Computed values

We ran SOGGA on a (101̄0) slab of Bi₂PdY₆ in P6̄2m (slab thickness = 21.7 Å) and found that its work function is 3.04 eV.
We ran PET-OMat-S (machine-learned potential) on Bi₂CdK₂Na₂Sb₂Zn₃ in Cm and found that its transverse speed of sound in a polycrystal is 1.668 km/s and its elastic Debye temperature is 175.7 K.
When AgBRh₄Sc₂Zn in I4mm is calculated with LDA, the energy of formation is -0.68 eV per atom.
We ran LDA on a (010) slab of IrTe₅ in C2/m (slab thickness = 4.1 Å) and found that its work function is 4.47 eV.
We ran HSE06 on Zn4Ga in C2/m and found that its density of states within about 0.4 eV of the Fermi level is 0.254 states/eV per atom.
We ran PBEsol on a (110) slab of NZr₄ in Cmce (slab thickness = 8.4 Å) and found that its work function is 3.19 eV.
When a Ni dopant on a Ti site in MgO₄Ti₂ in Fd3̄m (x_Ni = 25%) is calculated with PBEsol+DMFT, the largest lasting moment of a d shell in the paramagnet is 1.885 μB and the largest instantaneous moment of a d shell is 1.922 μB.
When AlCuIrPt in F4̄3m is calculated with PBEsol (remark: doubtful), the density of states within about 0.4 eV of the Fermi level is 0.418 states/eV per atom.
When a neutral Pb monovacancy in Mn₃O₁₄P₂Pb₃Te in P321 (46-site supercell) is calculated with r2SCAN (remark: not the ground state), the net spin moment of the cell is 28 μB and the largest spin moment on one atom is 4.218 μB.
When Y2NCl3 in Pbcn is calculated with MACE-MPA-0 (machine-learned potential), the shear modulus (Hill average) is 24.96 GPa, the Young's modulus (Hill average) is 64.22 GPa and the Poisson's ratio (Hill average) is 0.287.
When the neutral F interstitial in C₂CdCoO₆ in R3̄ (40-site supercell) is calculated with HSE06, the theoretical gap between filled and empty levels is 3.062 eV, the net spin moment of the cell is 9 μB and the largest spin moment on one atom is 2.719 μB.
We ran SG4 on a (010) slab of Al₅LaNi₂ in Immm (slab thickness = 17.5 Å) and found that its density of states within about 0.2 eV of the Fermi level is 0.422 states/eV per atom.
We ran HSE03 on PPt₆Y₂ in R3̄m and found that its theoretical band gap is 0.00 eV.
When a (112̄0) slab of BiNiTe in P3m1 (slab thickness = 8.0 Å) is calculated with r2SCAN+rVV10, the work function is 4.57 eV.
When a neutral Nb monovacancy in Nb₂ScSi₂ in P4/mbm (30-site supercell) is calculated with r2SCAN, the density of states within about 0.4 eV of the Fermi level is 0.564 states/eV per atom.
We ran mBEEF on a Mo dopant on a vanadium site (site 1 of 2) in HfN₄Ti₅V₂ in Pm (x_Mo = 25%) and found that its density of states within about 0.4 eV of the Fermi level is 0.532 states/eV per atom.
When NbO₈V₃ in Pm is calculated with LDA (remark: doubtful: it includes the strain energy of another functional's geometry), the energy of formation is -2.78 eV per atom.
When Ti2VFe in P4/mmm is calculated with HSE06, the density of states within about 0.2 eV of the Fermi level is 0.799 states/eV per atom and the mean Fermi velocity is 4.043 10⁵ m/s.
When a neutral Ni monovacancy (next to 2 Co, 4 Fe and 6 Ni) in Co₂Fe₃Ni₄Pt₃ in Pm (relative to the pure elements, supercell of 24 atoms) is calculated with r2SCAN (remark: doubtful: it includes the strain energy of another functional's geometry), the defect formation energy is 2.02 eV.
We ran r2SCAN on neutral antisite S on the Ge sublattice in AgGeRhS₄ in Imma (28-site supercell) and found that its theoretical widest gap near the Fermi level is 0.576 eV and its theoretical gap between filled and empty levels is 0.576 eV.
We ran r2SCAN on Ga substituting for In (site 2 of 3) in In3Al2PSb4 in Cm (1 in 9) and found that its lattice constant a is 14.61 Å, its lattice constant b is 4.399 Å, its lattice constant c is 10.76 Å, its mean distance from the doped site to its 4 nearest neighbours is 2.660 Å and its change in volume per atom is -1.317 %.
We ran PBEsol on CaHgO₂ in P6₃/mmc and found that its mean electron mass is 0.58 electron masses.
We ran PBEsol on a Ca dopant on a Cu site (site 1 of 5) in Cu₂O₄W in P1̄ (1/8 substitution) and found that its substitution energy is -4.11 eV.
When a (100) slab of CsI₃Yb in Pnma (slab thickness = 8.6 Å) is calculated with HSE06 (remark: doubtful: it includes the strain energy of another functional's geometry), the surface energy is 0.16 J/m².
We ran HSE06 on a Cu dopant on a Sn site in SnTi₃ in Pm3̄m (1/8 substitution) and found that its density of states within about 0.4 eV of the Fermi level is 0.913 states/eV per atom.
We ran r2SCAN+D3(BJ)-ATM on InPdSr in P6̄2m (remark: doubtful) and found that its density of states within about 0.2 eV of the Fermi level is 0.507 states/eV per atom.
When a (100) slab of Cu₂Sr₂Zn in Immm (slab thickness = 8.5 Å) is calculated with PBEsol, the work function is 2.71 eV.
We ran HISS+SOC on SnZn2HgS4 in P-42m and found that its theoretical band gap is 0.85 eV.
We ran PBEsol on the (110) surface of MgCu2SiS2Se2 in Fmm2 (11.0 Å film) and found that its theoretical smallest direct gap is 1.152 eV.
We ran r2SCAN on a neutral S monovacancy in a sheet of Ga₂STe (48-site supercell) and found that its height between the outermost atoms is 4.860 Å, its mean outward shift of the defect site's first shell of neighbours is -0.070 Å and its largest shift of a host atom is 0.112 Å.
We ran vdW-DF-cx on an isolated sheet of MoPtSe₆V in Cm (2 monolayers) and found that its density of states within about 0.2 eV of the Fermi level is 0.442 states/eV per atom.
We ran rVV10 on an isolated sheet of HfS₃SeZr in C2/m (1L nanosheet) and found that its mean electron mass is 0.39 electron masses.